First-principles data

Q: What does SevenNet-0 (machine-learned potential) give for In2Al3P2As3 in Imm2?
A: The K_0 is 63 GPa.

Task: estimate the r2SCAN meta-GGA result for MnRhCoZn in F-43m (remark: doubtful).
Answer: K_0 134 GPa

Q: What does rVV10 give for W2SeTe3 in Cm, No. 8?
A: The K_0 is 42 GPa.

Q: What does SevenNet-0 (machine-learned potential) give for Ti2IrSi2 in P4/mbm, No. 127?
A: The K_0 is 157 GPa.

Q: What does DFT (PBEsol) give for Cs2U2O6BrCl in Pm, No. 6?
A: The K_0 is 24 GPa.

Task: estimate the PET-OMat-S (machine-learned potential) result for FeCo3B4 in Pm.
Answer: K_0 291 GPa

Q: What does PET-OMat-S (machine-learned potential) give for Sc5IrPt4 in P4/mmm (remark: doubtful: the cell is unstable against strain in DFT)?
A: The K_0 is 138 GPa.

Q: What does PET-OMat-S (machine-learned potential) give for FeCoPt6Cu8 in P-1?
A: The K_0 is 180 GPa.

Q: What does SOGGA give for Ti2Co3Ir2Pt in C2/m, No. 12?
A: The K_0 is 280 GPa.

Q: What does DFT (PBEsol) give for LiCrSe2 in R-3m, No. 166?
A: The K_0 is 56 GPa.

Q: What does DFT (PBEsol) give for Sc3AgRh2Ge3 in Amm2, No. 38?
A: The K_0 is 138 GPa.

Q: What does DFT (PBEsol) give for Mg2InAsN4 in Pmn2_1, No. 31?
A: The K_0 is 139 GPa.

Task: estimate the PET-MAD-S 1.6 (machine-learned potential) result for MgLaIr2Ge2 in P-3m1, No. 164.
Answer: K_0 108 GPa

Q: What does DFT (PBEsol) give for Pt3Bi4Te2 in P31m, No. 157?
A: The K_0 is 56 GPa.

Q: What does GAM give for half-Heusler HfRhAs?
A: The K_0 is 135 GPa.

Q: What does SevenNet-0 (machine-learned potential) give for CuGeAsS in R3m, No. 160?
A: The K_0 is 57 GPa.